{"formula": "InGaSSe2", "sg": "R3m", "case": "sheet, 2 layers", "xc": "r²SCAN+rVV10", "remark": "doubtful", "E_vac − EF [eV]": 4.03}
{"formula": "TiCu4 intermetallic", "sg": "Pnma, orthorhombic", "case": "(001) face, film 12.8 angstroms in thickness", "xc": "DFT-r2SCAN", "surface formation energy [J/m^2]": 2.06}
{"formula": "ScPt2Ag intermetallic", "sg": "I4/mmm, tetragonal", "case": "neutral vacant Pt site, relative to the pure elements, supercell of 32 atoms", "xc": "DFT-r2SCAN", "energy of formation [eV]": 2.13}
{"formula": "titanium tantalum aluminum carbide (Ti3TaAl2C2)", "sg": "P3m1, trigonal", "case": "(11-20) face, film 4.6 angstroms in thickness", "xc": "PET-OMat-S (machine-learned potential)", "surface formation energy [J/m^2]": 2.43}
{"formula": "yttrium cobalt germanide (YCo2Ge2)", "sg": "I4/mmm, tetragonal", "xc": "DFT-r2SCAN", "density of states N(E) averaged over approximately EF ± 0.2 eV [states/eV per atom]": 0.516}
{"formula": "lanthanum gold sulfide (LaAuS2)", "sg": "C2/m, monoclinic", "case": "(010) face, film 6.9 angstroms in thickness", "xc": "DFT-HSE06", "remark": "doubtful: it includes the strain energy of another functional's geometry", "surface formation energy [J/m^2]": 0.52}
{"formula": "SrAu2AgAl2", "sg": "P-3m1", "xc": "DFT-HSE06", "computed band-gap energy [eV]": 0.00}
{"formula": "SnPt2Se6", "sg": "P-31m", "case": "sheet, 2 layers", "xc": "HSEsol", "CBM effective mass [m_e]": 0.75}